Simulation summary

According to PBE0@PBE, a nanosheet of Bi$_5$SbSeTe$_8$ (+0.75% uniaxial strain along a shortest lattice vector) has an electron affinity χ of 4.1 eV. According to PBE0@PBE, a nanosheet of zirconium tin platinum selenide (ZrSn$_2$PtSe$_8$) (+1.5% biaxial strain in its plane) has an electron affinity χ of 5.1 eV. According to DFT-PBE, a nanosheet of titanium platinum selenide (TiPtSe$_4$) has an electron affinity χ of 5.1 eV. According to DFT-HSE06, a sheet of CrMoO6 (-0.5% biaxial strain in its plane) (remark: doubtful) has an electron affinity χ of 7.3 eV. At the PBEsol+D3(BJ) level, a nanosheet of calcium tin oxide (CaSn$_3$O$_4$) (remark: doubtful) shows an electron affinity χ of 2.7 eV. According to HSE06@PBE, a nanosheet of Ga$_3$TeS$_2$ (+3% uniaxial strain in its plane, at right angles to a shortest lattice vector) has an electron affinity χ of 3.9 eV. At the DFT (LDA) level, a nanosheet of ordered Zr$_{0.5}$Ti$_{0.5}$SnS$_4$ shows an electron affinity χ of 6.6 eV. According to DFT-PBE, a nanosheet of In$_5$GaTe$_4$Se$_2$ has an electron affinity χ of 3.9 eV. According to DFT (LDA), a nanosheet of CaH$_2$O$_2$ (+0.75% biaxial strain in its plane) has an electron affinity χ of 0.8 eV. At the DFT-PBEsol level, a nanosheet of SbNbC$_2$ (+1.2% uniaxial strain in its plane, at right angles to a shortest lattice vector) (remark: doubtful) shows an electron affinity χ of 5.1 eV. According to HSE06@PBE, a nanosheet of ordered In$_{0.5}$Ga$_{0.5}$S (on the lattice of InGaSe2) (remark: doubtful) has an electron affinity χ of 4.5 eV. At the DFT-PBE level, a nanosheet of ZrSSe (remark: doubtful) shows an electron affinity χ of 5.1 eV. According to DFT-PBE, a nanosheet of ZrTe$_2$ (zirconium ditelluride) (+6% biaxial strain in its plane) has an electron affinity χ of 4.8 eV. According to DFT-PBE, a sheet of Sn2Ge2P2IBr (-0.75% biaxial strain in its plane) (remark: doubtful) has an electron affinity χ of 4.3 eV. According to PBE0@PBE, a sheet of WMoS4 has an electron affinity χ of 3.4 eV. According to revPBE, a sheet of PtSe2 has an electron affinity χ of 4.3 eV.